Relaxed structures from a DFT study of these cases:
- bulk tetragonal (P4mm) PbTiO3; stress-free
- bulk rutile IrO2; stress-free
- a shorted capacitor of tetragonal (P4mm) PbTiO3 (001) between O-ended IrO2(110) electrodes; 11 cation planes thick, ending in TiO2, rutile IrO2 strained to fit the film, abrupt single-domain model

They can include metastable forms, forms that only their symmetry keeps from distorting, and reference structures, such as a clean host or a free molecule. Many lattices were held, and may come from another functional. Learned potentials proposed many of the starting structures, and made any amorphous part.

A periodic stack of film and electrode (24 Ir, 133 O, 25 Pb and 30 Ti atoms), relaxed in r2SCAN+rVV10 with its third lattice vector free, with forces of up to 0.26 eV/Å left:
212
Lattice="3.8785 7.757 0 -7.757 3.8785 0 2.8062 -2.3313 34.1948" pbc="T T T"
Pb -3.928 3.839 0.008
Pb -3.859 7.802 0.078
O -3.864 1.981 1.647
O 0.015 1.983 1.616
O -1.933 3.892 1.574
O 1.92 3.931 1.594
O -3.879 5.848 1.631
O -0.006 5.843 1.603
O -5.784 3.943 1.684
O -1.972 7.786 1.678
O 1.913 7.789 1.675
O -3.924 9.762 1.657
Ti -1.924 1.953 1.938
Ti -1.949 5.857 1.922
Ti -1.95 9.75 1.898
Ti -5.838 5.863 1.954
Ti 1.922 5.858 1.975
O -1.942 1.975 3.72
O -5.82 5.854 3.73
O -1.942 5.854 3.711
O 1.937 5.854 3.746
O -1.942 9.732 3.712
Pb -0.004 0.037 4.101
Pb -3.883 3.916 4.087
Pb -0.004 3.916 4.114
Pb -3.883 7.794 4.106
Pb -0.004 7.794 4.095
O -3.89 1.98 5.746
O -0.012 1.98 5.748
O -5.829 3.92 5.746
O -1.951 3.92 5.75
O -1.951 7.798 5.745
O -3.89 9.737 5.748
O 1.928 3.92 5.752
O -3.89 5.859 5.751
O -0.012 5.859 5.751
O 1.928 7.798 5.752
Ti -1.952 1.981 6.043
Ti -5.831 5.86 6.043
Ti -1.952 5.86 6.043
Ti 1.926 5.86 6.047
Ti -1.952 9.738 6.031
O -1.96 1.986 7.833
O -5.839 5.864 7.831
O -1.96 5.864 7.836
O 1.918 5.864 7.834
O -1.96 9.743 7.827
Pb -0.023 0.048 8.215
Pb -3.901 3.926 8.205
Pb -0.023 3.926 8.219
Pb -3.901 7.805 8.214
Pb -0.023 7.805 8.218
O -3.909 1.991 9.861
O -0.03 1.991 9.853
O -5.848 3.93 9.857
O -1.97 3.93 9.868
O 1.909 3.93 9.851
O -3.909 5.87 9.86
O -0.03 5.87 9.862
O 3.848 5.87 9.859
O -1.969 7.809 9.863
O 1.909 7.809 9.863
Ti 1.908 1.992 10.145
Ti -1.971 5.871 10.145
Ti -1.971 9.749 10.148
Ti -1.971 1.992 10.156
Ti 1.908 5.871 10.156
O 1.9 1.997 11.924
O 1.9 5.875 11.941
O -1.979 9.754 11.942
O -1.979 1.997 11.952
O -1.979 5.875 11.951
Pb -0.042 0.059 12.317
Pb -3.92 3.937 12.274
Pb -0.042 3.937 12.338
Pb -3.92 7.816 12.326
Pb -0.042 7.816 12.404
O -3.906 5.848 13.833
O -5.824 3.934 13.861
O 3.844 5.915 13.921
O -3.929 2.028 14.034
O 0.002 1.997 14.048
O -1.896 3.914 13.988
O 1.929 3.926 14.044
O -0.042 5.85 14.025
O 1.94 7.824 14.006
O -2.047 7.834 14.134
Ti -2.031 5.884 14.206
Ti -2.026 1.955 14.293
Ti 1.926 1.979 14.292
Ti 1.913 5.849 14.335
Ti -2.013 9.831 14.261
O 2.153 1.715 16.025
O -2.198 5.691 15.986
O -1.846 2.067 16.068
Pb -0.389 3.997 16.103
O 2.075 5.949 16.078
O -2.152 10.033 16.057
Pb -0.445 -0.012 16.526
Pb -4.245 3.85 16.609
Pb -3.183 7.804 16.579
O -1.459 7.466 18.124
O 0.772 2.472 18.364
O -1.673 4.213 18.39
O -3.802 6.08 18.599
O 2.032 0.052 18.835
O 3.095 6.546 18.94
Ti -1.873 6.059 19.015
O 0.204 5.57 19.199
Ti 2.355 1.9 19.298
Ti -0.171 3.646 19.339
Pb -3.125 1.582 19.65
Ti 0.883 -0.956 19.898
Ti 1.835 5.758 19.976
O -2.724 8.943 20.213
O 1.809 3.836 20.263
O -1.057 2.686 20.553
O -1.943 6.173 20.931
O 0.013 0.315 21.041
O 2.824 1.439 21.029
O 1.002 7.205 20.985
O 2.044 -0.948 21.737
O 2.964 5.784 21.773
Ir -3.881 2.251 22.159
O -2.823 3.855 22.17
O 0.066 4.805 22.199
Ir 4.846 5.168 22.222
Ir 1.899 4.154 22.343
Ir -3.393 5.661 22.304
Ir -0.497 6.632 22.308
Ir 1.452 0.814 22.375
O 3.757 3.57 22.434
Ir 2.433 7.598 22.39
O -1.076 8.435 22.361
Ir -1.019 3.197 22.472
O -2.096 1.613 22.728
O 0.811 2.578 22.758
O 0.048 0.205 23.634
O 2.949 1.253 23.592
O -1.925 6.085 23.566
O 0.959 7.048 23.604
O 1.87 4.426 24.32
O 4.78 5.364 24.265
O -3.96 2.509 24.392
O -1.051 3.467 24.417
O -1.879 1.11 25.531
Ir 2.868 1.438 25.546
O 1.037 2.08 25.524
O 3.947 3.049 25.465
Ir -1.982 6.284 25.548
O -0.907 7.896 25.471
Ir -0.048 0.466 25.575
Ir -2.486 2.894 25.648
Ir 0.445 3.872 25.636
Ir 3.351 4.84 25.575
O 2.747 6.622 25.649
Ir 0.92 7.255 25.571
Ir -1.51 9.681 25.583
O 1.78 -0.166 25.661
O -3.067 4.684 25.682
O -0.159 5.655 25.672
O -3.935 2.356 26.87
O -0.997 3.365 26.929
O 1.9 4.376 26.882
O 4.799 5.285 26.851
O -0.083 0.535 27.53
O 2.84 1.515 27.489
O -1.994 6.352 27.514
O 0.9 7.323 27.541
O 1.985 -0.795 28.782
Ir -1.513 0.02 28.799
Ir 1.411 0.998 28.757
Ir 4.29 1.974 28.754
O 3.703 3.759 28.782
O 2.937 5.98 28.837
Ir -0.553 6.824 28.799
O -1.156 8.609 28.833
O -2.104 1.808 28.887
Ir -3.95 2.443 28.86
O 0.782 2.769 28.869
Ir -1.041 3.418 28.945
O -2.868 4.06 28.857
Ir 1.877 4.363 28.904
O 0.047 5.026 28.928
Ir 4.77 5.364 28.886
O 0.01 0.397 29.98
O 2.858 1.486 29.954
O -2.06 6.452 30.009
O 0.904 7.322 30.056
O 2.034 3.997 30.836
O -3.892 2.413 30.855
O 4.698 5.43 30.9
O -1.158 3.414 31.013
O 2.964 -0.573 31.599
Ti 5.099 3.67 31.749
Ti 0.598 -0.306 31.851
Ti 0.642 3.433 31.891
Ti -2.923 3.887 31.882
O 0.91 1.543 31.978
O 2.695 7.256 32.026
O -0.933 7.883 31.951
O 0.296 5.418 32.054
O -3.099 5.645 32.061
Ti 0.791 7.08 32.078
O -2.764 3.364 33.546
O 4.621 3.953 33.457
O 0.956 -0.59 33.618
O 0.912 3.519 33.705
O 0.824 7.457 33.914
Pb 2.78 -2.285 34.102
Pb 2.669 1.659 34.082
Pb 2.828 5.461 34.149
